DFT results

3C-carborundum in #216, (Va$_\text{C}$–Va$_\text{C}$) defect complex, 3C polytype, charge +1, spin 1/2, about Cs symmetry, nucleus: Si with 4 C at 1.88 to 1.89 Å, 3.05 Å from the atom with the most spin, mean of 2 alike
functional: DD-PBE0 on HSE06 geometries
net spin within the atom's Voronoi cell: 0.014 electrons

diamond cubic elemental silicon, (Ge$_\text{Si}$–Co$_\text{i}$) defect complex, charge +1, spin 1, about C2v symmetry, nucleus: Co with 9 Si at 2.42 to 2.75 Å and 1 Ge at 2.77 Å, part of the defect and with the most spin
functional: r2SCAN on HSE06 geometries
net spin within the atom's Voronoi cell: 1.646 electrons

rutile tin(IV) oxide, Si$_\text{Sn}$, charge +1, spin 1/2, about C2v symmetry, nucleus: Sn with 6 O at 2.05 to 2.12 Å, 3.64 Å from the atom with the most spin, mean of 2 alike
functional: HSE06 hybrid DFT
net spin within the atom's Voronoi cell: -0.001 electrons
integrated p spin density inside the atomic PAW sphere: -0.001 electrons

quartz (silicon(IV) oxide) in #154, (Va$_\text{O}$–Va$_\text{O}$) defect complex, charge +1, spin 1/2, about C1 symmetry, nucleus: Si with 4 O at 1.58 to 1.81 Å, part of the defect, 4.85 Å from the atom with the most spin
functional: r2SCAN on HSE06 geometries
remark: this charge is never the stable one
net spin within the atom's Voronoi cell: 0.000 electrons

wurtzite aluminium nitride in #186, P$_\text{N}$, charge +1, spin 1/2, about C3v symmetry, nucleus: Al with 4 N at 1.86 to 1.92 Å, 4.79 Å from the atom with the most spin, mean of 3 alike
functional: HSE06 hybrid DFT
net spin within the atom's Voronoi cell: 0.005 electrons
integrated p spin density inside the atomic PAW sphere: 0.003 electrons
N$_d$↑ − N$_d$↓ in the atom's PAW sphere: 0.001 electrons

monoclinic hafnium(IV) oxide, (F$_\text{i}$–H$_\text{i}$) defect complex, charge +1, spin 1/2, about C1 symmetry, nucleus: Hf with 7 O at 2.05 to 2.32 Å and 1 F at 2.22 Å, 2.21 Å from the atom with the most spin
functional: HSE06 hybrid DFT
net spin within the atom's Voronoi cell: -0.003 electrons
N$_d$↑ − N$_d$↓ in the atom's PAW sphere: -0.003 electrons

hexagonal lanthanum sesquioxide, H$_\text{i}$, charge 0, spin 1/2, about D3d symmetry, nucleus: La with 7 O at 2.37 to 2.74 Å and 1 H at 2.74 Å, 2.74 Å from the atom with the most spin, mean of 6 alike
functional: r2SCAN on HSE06 geometries
remark: this charge is never the stable one
net spin within the atom's Voronoi cell: -0.004 electrons

zinc-blende gallium monophosphide in #216, Va$_\text{P}$, charge -2, spin 1/2, about C2 symmetry, nucleus: Ga with 3 P at 2.39 to 2.58 Å and 1 Ga at 2.73 Å, 3.25 Å from the atom with the most spin, mean of 2 alike
functional: DD-PBE0 on HSE06 geometries
remark: this charge is never the stable one
net spin within the atom's Voronoi cell: 0.067 electrons

orthorhombic Si$_2$N$_2$O (disilicon dinitride oxide) in #36, Ti$_\text{Si}$, charge -2, spin 1, about C1 symmetry, nucleus: Ti with 1 O at 1.91 Å and 3 N at 2.05 to 2.08 Å, part of the defect and with the most spin
functional: r2SCAN on HSE06 geometries
remark: this charge is never the stable one; the ground state is unsure
net spin within the atom's Voronoi cell: 1.582 electrons

β-trisilicon tetranitride, (P$_\text{Si}$–P$_\text{Si}$) defect complex, charge -1, spin 1/2, about C1 symmetry, nucleus: Si with 4 N at 1.73 to 1.75 Å, 2.88 Å from the atom with the most spin
functional: HSE06 hybrid DFT
remark: this charge is never the stable one
net spin within the atom's Voronoi cell: 0.016 electrons
atomic s spin population ρ$_s$ (PAW sphere): 0.003 electrons
integrated p spin density inside the atomic PAW sphere: 0.005 electrons
N$_d$↑ − N$_d$↓ in the atom's PAW sphere: 0.003 electrons

cubic gallium monoarsenide, (Va$_\text{Ga}$–H$_\text{i}$) defect complex, charge -1, spin 1/2, about Cs symmetry, nucleus: As with 4 Ga at 2.45 to 2.47 Å, 4.15 Å from the atom with the most spin, mean of 2 alike
functional: r2SCAN on HSE06 geometries
remark: probably depends on the cell's size
net spin within the atom's Voronoi cell: 0.023 electrons

monoclinic InGaZnO$_4$ (indium gallium zinc oxide) in #10, Ag$_\text{Ga}$, Ga and Zn ordered in rows, charge +1, spin 1/2, about Cs symmetry, nucleus: In with 6 O at 2.13 to 2.23 Å, 4.86 Å from the atom with the most spin, mean of 2 alike
functional: DD-PBE0 on HSE06 geometries
net spin within the atom's Voronoi cell: 0.000 electrons

zinc-blende GeSi, H$_\text{i}$, an ordered alloy, charge 0, spin 1/2, about C3v symmetry, nucleus: Ge with 4 Si at 2.40 to 2.42 Å, 4.0 Å from the atom with the most spin, mean of 3 alike
functional: PBEsol on HSE06 geometries
remark: this charge is never the stable one; probably depends on the cell's size; sensitive to the k-mesh
net spin within the atom's Voronoi cell: 0.015 electrons

zinc-blende InP in F-43m, interstitial P, charge +2, spin 1/2, about C3v symmetry, nucleus: In with 4 P at 2.55 to 2.57 Å, 5.76 Å from the atom with the most spin
functional: HSE06 hybrid DFT
remark: this charge is never the stable one
net spin within the atom's Voronoi cell: 0.011 electrons
atomic s spin population ρ$_s$ (PAW sphere): 0.002 electrons
integrated p spin density inside the atomic PAW sphere: 0.010 electrons

monoclinic HfZrO$_4$ (hafnium zirconate) in #7, Si$_\text{Hf}$, polar orthorhombic phase, Hf and Zr in alternate (001) planes, charge -1, spin 1/2, about C1 symmetry, nucleus: Hf with 7 O at 2.11 to 2.26 Å, 3.28 Å from the atom with the most spin
functional: PBEsol on HSE06 geometries
net spin within the atom's Voronoi cell: 0.009 electrons